First-principles data

amorphous InGaZnO₄ with a low mass density of 5.53 g cm⁻³, O atom (of a hydroxyl; neighbours Zn at 2.05 Å (which has 5 O), In at 2.22 Å (6 O), In at 2.25 Å (6 O); H at 0.967 Å; 0.97 Å from the defect) at interstitial H (charge +1; as a hydroxyl; nearest metals Zn at 2.6 Å, In at 2.7 Å, In at 2.8 Å, Ga at 3.2 Å and Ga at 3.2 Å), broadening of 1 eV, energy axis shifted so the ZnO peak matches experiment / LAK with a full core hole on r2SCAN geometries (remark: such values missed their lab check; a learned potential made the glass; includes a lasting rearrangement of the glass) / oxygen K-edge XAS onset (0.25 Mb cross-section threshold): 533.36 eV / spectral centroid Ec of the oxygen K-edge absorption in the range 528 to 548 eV: 539.37 eV / photon energy of the 1st of 4 absorption maxima at the oxygen K edge: 534.9 eV / energy position of oxygen K-edge XANES peak 2 of 4: 536.4 eV / photon energy at the 3rd of 4 O K-edge absorption maxima: 538.9 eV / E_peak (O K-edge XAS, peak 4 of 4): 546.7 eV
amorphous InZnO_x (In/Zn = 2/1), O atom (of a hydroxyl; neighbours In at 2.19 Å (which has 6 O), In at 2.22 Å (6 O), In at 2.25 Å (6 O); H at 1.012 Å; 1.01 Å from the defect) at interstitial H (charge +1; as a hydroxyl; nearest metals In at 2.6 Å, In at 2.7 Å, In at 2.8 Å, In at 2.9 Å and In at 3.0 Å), broadening of 1 eV, energy axis shifted so the ZnO peak matches experiment / r2SCAN with a full core hole (remark: such values missed their lab check; a learned potential made the glass) / oxygen K-edge XAS onset (0.25 Mb cross-section threshold): 533.21 eV / spectral centroid Ec of the oxygen K-edge absorption in the range 528 to 548 eV: 539.61 eV / photon energy of the 1st of 2 absorption maxima at the oxygen K edge: 534.9 eV / energy position of oxygen K-edge XANES peak 2 of 2: 539.0 eV
amorphous GaZnO_x (Ga/Zn = 1/5), O atom (neighbours Zn at 1.83 Å (which has 4 O), Zn at 1.90 Å (4 O), Zn at 1.90 Å (4 O); 3.15 Å from the defect) at an O vacancy (charge 0; the missing O was bonded to 4 Zn; nearest metals Zn at 1.4 Å, Zn at 1.9 Å, Zn at 1.9 Å, Ga at 3.3 Å and Zn at 3.5 Å), broadening of 1 eV, energy axis shifted so the ZnO peak matches experiment / LAK with a full core hole on r2SCAN geometries (remark: such values missed their lab check; a learned potential made the glass) / oxygen K-edge XAS onset (0.25 Mb cross-section threshold): 531.65 eV / spectral centroid Ec of the oxygen K-edge absorption in the range 528 to 548 eV: 538.56 eV / photon energy of the 1st of 3 absorption maxima at the oxygen K edge: 533.3 eV / energy position of oxygen K-edge XANES peak 2 of 3: 536.6 eV / photon energy at the 3rd of 3 O K-edge absorption maxima: 545.9 eV
amorphous In-Ga-Zn-O (In:Ga:Zn = 5:1:3), O atom (neighbours Zn at 1.97 Å (which has 4 O), Zn at 1.99 Å (4 O), In at 2.07 Å (5 O), In at 2.20 Å (6 O)), quenched structure 6, no defects, broadening of 1 eV, energy axis shifted so the ZnO peak matches experiment / r2SCAN with half a core hole (remark: such values missed their lab check; a learned potential made the glass) / oxygen K-edge XAS onset (0.25 Mb cross-section threshold): 531.94 eV / spectral centroid Ec of the oxygen K-edge absorption in the range 528 to 548 eV: 538.65 eV / photon energy of the 1st of 3 absorption maxima at the oxygen K edge: 535.4 eV / energy position of oxygen K-edge XANES peak 2 of 3: 537.5 eV / photon energy at the 3rd of 3 O K-edge absorption maxima: 539.5 eV
amorphous In-Ga-Zn oxide (In:Ga:Zn = 2:1:2), O atom (of a hydroxyl; neighbours Zn at 1.94 Å (which has 4 O), In at 2.06 Å (5 O); H at 0.987 Å; 0.99 Å from the defect) at interstitial H (charge +1; as a hydroxyl; nearest metals Zn at 2.5 Å, In at 2.7 Å, Zn at 2.7 Å, In at 2.8 Å and In at 3.5 Å), 1 eV broadening, energy scale calibrated to ZnO's measured peak / r2SCAN with a full core hole (remark: such values missed their lab check; a learned potential made the glass; includes a lasting rearrangement of the glass) / oxygen K-edge XAS onset (0.25 Mb cross-section threshold): 533.25 eV / spectral centroid Ec of the oxygen K-edge absorption in the range 528 to 548 eV: 539.41 eV / energy of the sole O K-edge XANES peak: 539.0 eV
amorphous InGaO_x (In/Ga = 1/2), O atom (of a hydroxyl; neighbours In at 2.13 Å (which has 6 O), In at 2.19 Å (5 O), In at 2.30 Å (6 O); H at 1.000 Å; 1.0 Å from the defect) at interstitial H (charge +1; as a hydroxyl; nearest metals Ga at 2.5 Å, In at 2.6 Å, In at 2.6 Å, In at 2.9 Å and In at 2.9 Å), broadening of 1 eV, energy axis shifted so the ZnO peak matches experiment / LAK with a full core hole on r2SCAN geometries (remark: such values missed their lab check; a learned potential made the glass; includes a lasting rearrangement of the glass) / oxygen K-edge XAS onset (0.25 Mb cross-section threshold): 533.21 eV / spectral centroid Ec of the oxygen K-edge absorption in the range 528 to 548 eV: 539.70 eV / photon energy of the 1st of 3 absorption maxima at the oxygen K edge: 537.1 eV / energy position of oxygen K-edge XANES peak 2 of 3: 539.2 eV / photon energy at the 3rd of 3 O K-edge absorption maxima: 544.3 eV
amorphous InZnO_x (In/Zn = 1/1), O atom (of a hydroxyl; neighbours Zn at 1.98 Å (which has 4 O), In at 2.15 Å (5 O), Zn at 2.20 Å (4 O); H at 1.004 Å; 1.0 Å from the defect) at interstitial H (charge +1; as a hydroxyl; nearest metals Zn at 2.5 Å, Zn at 2.5 Å, In at 2.6 Å, Zn at 2.9 Å and Zn at 2.9 Å), broadening of 1 eV, energy axis shifted so the ZnO peak matches experiment / r2SCAN with half a core hole (remark: such values missed their lab check; a learned potential made the glass) / oxygen K-edge XAS onset (0.25 Mb cross-section threshold): 532.96 eV / spectral centroid Ec of the oxygen K-edge absorption in the range 528 to 548 eV: 540.02 eV / photon energy of the 1st of 2 absorption maxima at the oxygen K edge: 535.3 eV / energy position of oxygen K-edge XANES peak 2 of 2: 540.3 eV
amorphous In-Ga-Zn-O (In:Ga:Zn = 1:4:1), O atom (neighbours Ga at 1.86 Å (which has 4 O), Ga at 1.87 Å (4 O), Zn at 2.32 Å (5 O), In at 2.42 Å (4 O); 3.23 Å from the defect) at an O vacancy (charge 0; the missing O was bonded to 1 In and 1 Ga; nearest metals Ga at 1.6 Å, In at 1.7 Å, Ga at 2.8 Å, Zn at 3.0 Å and Ga at 3.7 Å), broadening of 1 eV, energy axis shifted so the ZnO peak matches experiment / LAK with a full core hole on r2SCAN geometries (remark: such values missed their lab check; a learned potential made the glass) / oxygen K-edge XAS onset (0.25 Mb cross-section threshold): 532.36 eV / spectral centroid Ec of the oxygen K-edge absorption in the range 528 to 548 eV: 538.32 eV / photon energy of the 1st of 3 absorption maxima at the oxygen K edge: 534.8 eV / energy position of oxygen K-edge XANES peak 2 of 3: 536.5 eV / photon energy at the 3rd of 3 O K-edge absorption maxima: 541.7 eV
amorphous GaZnO_x (Ga/Zn = 1/2), O atom (neighbours Ga at 1.92 Å (which has 4 O), Zn at 1.99 Å (4 O), Zn at 2.00 Å (4 O), Zn at 2.01 Å (4 O)), quenched structure 7, no defects, broadening of 1 eV, energy axis shifted so the ZnO peak matches experiment / LAK with a full core hole on r2SCAN geometries (remark: such values missed their lab check; a learned potential made the glass) / oxygen K-edge XAS onset (0.25 Mb cross-section threshold): 532.40 eV / spectral centroid Ec of the oxygen K-edge absorption in the range 528 to 548 eV: 538.80 eV / photon energy of the 1st of 4 absorption maxima at the oxygen K edge: 534.4 eV / energy position of oxygen K-edge XANES peak 2 of 4: 537.1 eV / photon energy at the 3rd of 4 O K-edge absorption maxima: 540.7 eV / E_peak (O K-edge XAS, peak 4 of 4): 546.3 eV
amorphous In-Ga-Zn-O (In:Ga:Zn = 2:3:1), O atom (neighbours Ga at 1.83 Å (which has 4 O), Zn at 1.92 Å (4 O), In at 2.09 Å (6 O)), quenched structure 7, no defects, broadening of 1 eV, energy axis shifted so the ZnO peak matches experiment / LAK with a full core hole on r2SCAN geometries (remark: such values missed their lab check; a learned potential made the glass) / oxygen K-edge XAS onset (0.25 Mb cross-section threshold): 532.16 eV / spectral centroid Ec of the oxygen K-edge absorption in the range 528 to 548 eV: 538.46 eV / photon energy of the 1st of 2 absorption maxima at the oxygen K edge: 534.0 eV / energy position of oxygen K-edge XANES peak 2 of 2: 536.6 eV
amorphous In-Zn oxide (In:Zn = 5:1), O atom (neighbours In at 2.09 Å (which has 4 O), In at 2.13 Å (4 O), In at 2.26 Å (6 O), In at 2.34 Å (6 O); 2.61 Å from the defect) at an O vacancy (charge +2; the missing O was bonded to 3 In and 1 Zn; nearest metals Zn at 2.5 Å, In at 2.6 Å, In at 2.7 Å, In at 2.7 Å and In at 3.0 Å), 1 eV broadening, energy scale calibrated to ZnO's measured peak / LAK with a full core hole on r2SCAN geometries (remark: such values missed their lab check; a learned potential made the glass) / oxygen K-edge XAS onset (0.25 Mb cross-section threshold): 531.18 eV / spectral centroid Ec of the oxygen K-edge absorption in the range 528 to 548 eV: 538.10 eV / photon energy of the 1st of 2 absorption maxima at the oxygen K edge: 532.9 eV / energy position of oxygen K-edge XANES peak 2 of 2: 538.9 eV